Simulation summary

We ran HSE06 on r2SCAN geometries on a Ga atom (bonded to 6 O; to 5 O without the defect; 2.57 Å from the defect) at an O vacancy (charge +2; the missing O was bonded to 1 In and 2 Ga; nearest metals In at 1.9 Å, Ga at 2.0 Å, Ga at 2.6 Å, Ga at 2.7 Å and In at 3.3 Å) in amorphous In-Ga oxide (In:Ga = 1:5) (remark: such values missed their lab check; a learned potential made the glass; includes a lasting rearrangement of the glass) and found that its C_Q(⁷¹Ga) is -11.7 MHz.
When a Ga atom (bonded to 4 O; 2.75 Å from the defect) at interstitial H (charge +1; as a hydroxyl; nearest metals Ga at 2.5 Å, Ga at 2.6 Å, Ga at 2.7 Å, Zn at 2.9 Å and Ga at 2.9 Å) in amorphous Ga-Zn oxide (Ga:Zn = 2:1) is calculated with DFT-r2SCAN (remark: such values missed their lab check; a learned potential made the glass; includes a lasting rearrangement of the glass), the C_Q(⁷¹Ga) is 7.4 MHz and the electric field gradient asymmetry parameter is 0.53.
We ran LAK on r2SCAN geometries on a Ga atom (neighbours O at 1.82, 1.86 and 1.95 Å; H at 1.59 Å; nearest metal Zn at 2.95 Å; 1.59 Å from the defect) at an O vacancy holding one H (charge -1; as H on metal; the missing O was bonded to 2 Ga and 1 Zn; nearest metals Ga at 1.9 Å, Zn at 2.1 Å, Ga at 2.6 Å, Zn at 3.0 Å and Zn at 3.1 Å) in amorphous Ga-Zn mixed oxide with a molar Ga-to-Zn ratio of 1:1 (remark: such values missed their lab check; a learned potential made the glass; metals trap two of the electrons) and found that its C_Q(⁷¹Ga) is 19.6 MHz and its electric field gradient asymmetry parameter is 0.63.
We ran HSE06 on r2SCAN geometries on a Ga atom (bonded to 4 O at 1.82 to 1.93 Å) in amorphous In-Ga mixed oxide with a molar In-to-Ga ratio of 1:2 (defect-free, quenched sample 3) (remark: such values missed their lab check; a learned potential made the glass) and found that its C_Q(⁷¹Ga) is -19.0 MHz.